Calculated properties

SiO2 with an amorphous structure, one He atom, at the top of the barrier for crossing a ring of 6 Si and 6 O at one periodic cell's bottleneck, centred 2.31 Å from the nearest atom of the undisturbed structure, closest gas–glass contact He–O 2.47 Å by r2SCAN+rVV10 (remark: a learned potential made the glass) -> Bader effective charge of helium -0.02 e, displacement of the most displaced atom of the amorphous host 0.18 Å, ΔE_strain of the amorphous host 0.02 eV